Simulation summary

harmonic transition-state theory on optB88-vdW//rev-vdW-DF2 predicts that the reaction Mo(PF3)5* → Mo(PF3)4* + PF3* on Mo(110) (remark: the same calculation in rev-vdW-DF2 missed its lab check on barriers; only an estimate, as no saddle converged; a reactant or product has no intact minimum) has a log10 k_b (s⁻¹ per site, unit coverages) at 300 °C of 2.5.

harmonic transition-state theory on rev-vdW-DF2 gives the elementary step SiH3* + * → SiH2* + H* on Ni(111) (remark: this method missed its lab check on barriers) a log10 k_b (s⁻¹ per site, unit coverages) at 300 °C of 10.5.

harmonic transition-state theory on r2SCAN+rVV10//rev-vdW-DF2 gives the elementary step Ta(C2H4)Cl4* + * → TaCl4* + C2H4* on Al-terminated Al3Ta(110) (remark: the same calculation in rev-vdW-DF2 missed its lab check on barriers; the program warned about an electronic state) a log10 k_b (s⁻¹ per site, unit coverages) at 300 °C of 4.0.

harmonic transition-state theory on r2SCAN+rVV10//rev-vdW-DF2 predicts that CHC* dissociation into CH* and C* on the Ni/Si-terminated NiSi(111) surface (remark: the same calculation in rev-vdW-DF2 missed its lab check on barriers; the surface itself rearranges; the saddle has no imaginary mode on a rigid slab; the barrier may be too low, as DFT didn't follow the whole path) has a log10 k_b (s⁻¹ per site, unit coverages) at 300 °C of -3.6.

harmonic transition-state theory on r2SCAN+rVV10//rev-vdW-DF2 predicts that the reaction Ti(CH3CH(CH3)O)(CH3C(CH3)O)* → Ti(CH3CH(CH3)O)* + CH3C(CH3)O* on Al-terminated Al3Ti(110) (remark: the same calculation in rev-vdW-DF2 missed its lab check on barriers; the saddle has no imaginary mode on a rigid slab) has a log10 k_b (s⁻¹ per site, unit coverages) at 300 °C of 9.2.

harmonic transition-state theory on optB88-vdW//rev-vdW-DF2 gives the formation of NH2* and adsorbed atomic carbon from CNH2* on Ru/Si-terminated RuSi(110) (structure type CsCl) (remark: the same calculation in rev-vdW-DF2 missed its lab check on barriers; the surface itself rearranges; a lower minimum than the products' lies just after the saddle) a log10 k_b (s⁻¹ per site, unit coverages) at 300 °C of 5.7.

harmonic transition-state theory on optB88-vdW//rev-vdW-DF2 predicts that ligand loss from Al(CH3CH(CH2)CH3)2Cl* to give Al(CH3CH(CH2)CH3)Cl* and CH3CH(CH2)CH3* on aluminum/rhodium-terminated RhAl(110) (remark: the same calculation in rev-vdW-DF2 missed its lab check on barriers) has a log10 k_b (s⁻¹ per site, unit coverages) at 300 °C of 7.7 and a log10 of the fraction of gas-phase collisions with the surface that lead to reaction at 300 °C of 0.0.

harmonic transition-state theory on rev-vdW-DF2 gives the reaction Ru(CH2CHCH2)2(cod)* → Ru(CH2CHCH2)(CH2CCH2)(cod)* + H* on Ru(0001) (cod: 1,5-cyclooctadiene) (remark: this method missed its lab check on barriers; a bond is so stretched that an adsorbate may be little more than its pieces; it probably has a faster way to split) a log10 k_b (s⁻¹ per site, unit coverages) at 300 °C of -8.8.

harmonic transition-state theory on rev-vdW-DF2 predicts that the reaction Co(CH2CHCH2)(CO)3* → Co(CH2CHCH2)(CO)2* + CO* on Co/Si-terminated CoSi(100) precovered with 3.8 CO per nm² (surface cell area 1.56 nm²) (remark: this method missed its lab check on clean surfaces' barriers; an adsorbed state may be short-lived; the barrier may be too high, as the path starts above the reactants' lowest state; an earlier saddle may be higher) has a log10 k_b (s⁻¹ per site, unit coverages) at 300 °C of -7.8.

harmonic transition-state theory on RPBE//rev-vdW-DF2 predicts that H scission step BH2OC(CH3)(CHC(CH3)(O))* → BHOC(CH3)(CHC(CH3)(O))* + H* on the (211) facet of Rh (remark: a bond is so stretched that an adsorbate may be little more than its pieces) has a log10 k_b (s⁻¹ per site, unit coverages) at 300 °C of 6.3.

harmonic transition-state theory on optB88-vdW//rev-vdW-DF2 gives the reaction Al(acac)(CH3)* → Al(acac)* + CH3* on Al-terminated θ-CuAl2(001) precovered with 10.9 O per nm² (1.46 nm² cell, acac: acetylacetonate) (remark: the same calculation in rev-vdW-DF2 missed its lab check on clean surfaces' barriers; the surface itself rearranges; the layer rearranges into a lower form than its reference; an adsorbed state may be short-lived; the layer has a lower arrangement that the search missed; the barrier may be too high, as the path starts above the reactants' lowest state; counts from the reactant's rearranged layer; the top may be too high, as its layer is in a higher form than the reactant's; may include a further rebuilding of the surface; the path may rise further; only an estimate, as no saddle converged) a log10 k_b (s⁻¹ per site, unit coverages) at 300 °C of -9.1.

harmonic transition-state theory on r2SCAN+rVV10//rev-vdW-DF2 gives the reaction Si2H6* → SiH3SiH2* + H* on Si-terminated TiSi(210) (axes b < c < a) (remark: the same calculation in rev-vdW-DF2 missed its lab check on barriers; the barrier may be far too high, as the path may not begin at the reactant's lowest pose) a log10 k_b (s⁻¹ per site, unit coverages) at 300 °C of 6.0 and a log10 of the fraction of gas-phase collisions with the surface that lead to reaction at 300 °C of 0.0.

harmonic transition-state theory on optB88-vdW//rev-vdW-DF2 gives AlH3I(ads) → AlH2I(ads) + H(ads) on Al3Sc(111) with mixed Al/Sc termination (remark: the same calculation in rev-vdW-DF2 missed its lab check on barriers; the saddle has no imaginary mode on a rigid slab) a log10 k_b (s⁻¹ per site, unit coverages) at 300 °C of 5.9.

harmonic transition-state theory on optB88-vdW//rev-vdW-DF2 gives *WBr4 → *WBr3 + *Br on t-WSi2(112) (tetragonal phase, Si-terminated) (remark: the same calculation in rev-vdW-DF2 missed its lab check on barriers; the saddle has no imaginary mode on a rigid slab; the saddle is mainly another motion than the bond's breaking; further bonds break past the saddle) a log10 k_b (s⁻¹ per site, unit coverages) at 300 °C of -5.1.

harmonic transition-state theory on RPBE//rev-vdW-DF2 predicts that the elementary step SiH2Cl2* + * → SiHCl2* + H* on Ir(111) (remark: it probably has a faster way to split; no saddle, as the path falls straight to the products; a reactant or product has no intact minimum) has a log10 k_b (s⁻¹ per site, unit coverages) at 300 °C of 3.2.

harmonic transition-state theory on r2SCAN+rVV10//rev-vdW-DF2 gives the dissociation of MoOBr2* into MoOBr* and Br* on Si-terminated hexagonal MoSi2(10-11) (remark: the same calculation in rev-vdW-DF2 missed its lab check on barriers; the surface itself rearranges) a log10 k_b (s⁻¹ per site, unit coverages) at 300 °C of 6.0.

harmonic transition-state theory on rev-vdW-DF2 predicts that the reaction SiH3Cl* → SiH3* + Cl* on Si-terminated NiSi2(111) precovered with 3.3 (EtCp) per nm² (surface cell area 1.54 nm²) (remark: this method missed its lab check on clean surfaces' barriers; the layer rearranges into a lower form than its reference; the layer has a lower arrangement that the search missed; the barrier may be too high, as the path starts above the reactants' lowest state; the surface itself rearranges; the search may have missed a lower arrangement of the layer) has a log10 k_b (s⁻¹ per site, unit coverages) at 300 °C of -0.1.

harmonic transition-state theory on optB88-vdW//rev-vdW-DF2 predicts that SiCl3I(ads) → SiCl3(ads) + I(ads) on Si-terminated TaSi2(10-12) (remark: the same calculation in rev-vdW-DF2 missed its lab check on barriers; the surface itself rearranges) has a log10 k_b (s⁻¹ per site, unit coverages) at 300 °C of -1.7.

harmonic transition-state theory on optB88-vdW//rev-vdW-DF2 gives H scission step SiH3OC(CH3)(CHC(CH3)(O))* → SiH2OC(CH3)(CHC(CH3)(O))* + H* on the (0001) facet of Co (remark: the same calculation in rev-vdW-DF2 missed its lab check on barriers; the path may rise further; it probably has a faster way to split; only an estimate, as no saddle converged; further bonds break past the saddle) a log10 k_b (s⁻¹ per site, unit coverages) at 300 °C of -6.2 and a log10 of the fraction of gas-phase collisions with the surface that lead to reaction at 300 °C of 0.0.

harmonic transition-state theory on rev-vdW-DF2 gives the elementary step SiI2N(CH3)2* + * → N(CH3)2* + SiI2* on Si-terminated NbSi2(10-12) (remark: this method missed its lab check on barriers; the surface itself rearranges) a log10 k_b (s⁻¹ per site, unit coverages) at 300 °C of 6.9.

harmonic transition-state theory on RPBE//rev-vdW-DF2 predicts that the reaction Al(CH3CH(CH2)CH3)(EtCp)* → Al(CH3CH(CH2)CH3)* + (EtCp)* on Al/Co-terminated CoAl(110) has a log10 k_b (s⁻¹ per site, unit coverages) at 300 °C of 8.6.

harmonic transition-state theory on RPBE//rev-vdW-DF2 gives the reaction of adsorbed Al(CH3CH(CH2)CH3)2 with adsorbed IrCl(CO)3 to give adsorbed Al(CH3CH(CH2)CH3)2Cl and Ir(CO)3 on the Al/Ir-terminated (110) surface of IrAl (remark: an adsorbate has partly split; only an estimate, as no saddle converged) a log10 k_b (s⁻¹ per site, unit coverages) at 300 °C of 5.4.

harmonic transition-state theory on optB88-vdW//rev-vdW-DF2 gives dissociation of adsorbed SiH2I2 into adsorbed SiH2I and an adsorbed I atom on Ni-terminated δ-Ni2Si(100) (axes b < a < c) (remark: the same calculation in rev-vdW-DF2 missed its lab check on barriers; a pose with a barely broken bond is lower; it probably has a faster way to split) a log10 k_b (s⁻¹ per site, unit coverages) at 300 °C of 2.4.

harmonic transition-state theory on r2SCAN+rVV10//rev-vdW-DF2 gives the Al(C2H5)3* + TiCl4* ⟶ Al(C2H5)3Cl* + TiCl3* step at the Al-terminated γ-TiAl (110) slab (remark: the same calculation in rev-vdW-DF2 missed its lab check on barriers; the energy of spin polarization is rev-vdW-DF2's; the slab's lower magnetic state isn't used) a log10 k_b (s⁻¹ per site, unit coverages) at 300 °C of 6.5.